Computed values

Within PBEsol on HSE06 geometries, B_N in BN (boron nitride) in F-43m (charge +1, spin 1/2, about Cs symmetry, nucleus: B with 3 B at 1.60 to 1.73 Å, part of the defect and with the most spin) (remark: the ground state is unsure; the sign means little, as η is near 1) is found to have a boron-11 quadrupole coupling constant (QCC) of -5.20 MHz.